LDA gives a (010)-oriented surface of ordered Hf₀.₅Ti₀.₅MoN₂ [C2/m] (4.3 Å thin film) a workfunction of 3.55 eV.